Simulation summary

AgAlSSe [Cc] / r2SCAN meta-GGA / electron mass (at 16° from the normal to the bc plane) 0.20 m_e / electron mass (along b) 0.22 m_e / electron mass (at 16° from c) 0.22 m_e
BaPt(CN)4·4H2O [C2/c] / r2SCAN+rVV10 / field gradient Vzz (Ba) 2.64 ×10²¹ V/m² / field gradient's asymmetry (Ba) 0.81 / quadrupole coupling size (Ba) 15.1 MHz / highest NQR line (Ba) 8.33 MHz
ErMn12 [I-4m2] / r2SCAN meta-GGA / mean Bader charge (Er) 1.56 e / mean Bader charge (Mn) -0.13 e
Ag2Au2GaMg [Pmc21] / r2SCAN meta-GGA / mean interband ε2 from 800 to 2500 nm 52
K3S6Sc2Y [C2/m] / r2SCAN meta-GGA / electrons per atom (filled shells, K 3p) 6.0 / band centre from the valence band top (filled shells, K 3p) -13.08 eV / electrons per atom (filled shells, Y 4d) 1.8 / electrons per atom (filled shells, Sc 3d) 1.5 / electrons per atom (filled shells, S 3p) 5.0 / band centre from the valence band top (filled shells, S 3p) -1.67 eV
C4PdSc3 [Immm] / r2SCAN meta-GGA / absorption of a small sphere in water (400 to 700 nm) 17 μm²/μm³ / absorption of a small sphere in water (700 to 1350 nm) 7.4 μm²/μm³
B2GeMo5 [I4/mcm] / r2SCAN meta-GGA / colour CIELAB (L*) 78 / colour CIELAB (a*) 2 / colour CIELAB (b*) 6 / colour CIELAB (C*) 7
Ba3Cr7La7O30Ti3 [P1] / r2SCAN+U / elastic constant (C45) -0.8 GPa / elastic constant (C46) -2.1 GPa / elastic constant (C56) -0.8 GPa
KTe5Tl [Cm] / r2SCAN+rVV10 / volume 35.8 Å³/atom
Ag3CuLa2 [Pmm2] / r2SCAN meta-GGA (remark: metallic, and in good metals electrons carry most of the heat) / bulk over shear modulus 4.09 / longitudinal sound speed 3.28 km/s / transverse sound speed 1.41 km/s / mean sound speed 1.59 km/s / Debye temperature 165 K / minimum lattice thermal conductivity 0.41 W/(m K)
C16H18N2Zn [P-1] / r2SCAN+rVV10 / field gradient Vzz (Zn) -14.5 ×10²¹ V/m² / field gradient's asymmetry (Zn) 0.91 / quadrupole coupling size (Zn) 42.9 MHz / highest NQR line (Zn) 11.5 MHz
FeLa4S10Sb2 [Pbcm] / r2SCAN meta-GGA / electron effective mass 2.80 m_e
Hf2Ir3Ti [Immm] / r2SCAN meta-GGA / formation energy -1.04 eV/atom
ordered Au3In0.75Al0.25 [P4/mmm] / r2SCAN meta-GGA / colour CIELAB (L*) 86 / colour CIELAB (a*) 1 / colour CIELAB (b*) 8 / colour CIELAB (C*) 8
P3Tc2 [C2/m] / r2SCAN meta-GGA / formation energy -0.60 eV/atom
AgF6Fr2Ir [Fm-3m] / r2SCAN meta-GGA / mean Bader charge (Fr) 0.95 e / mean Bader charge (Ag) 0.84 e / mean Bader charge (Ir) 1.67 e / mean Bader charge (F) -0.73 e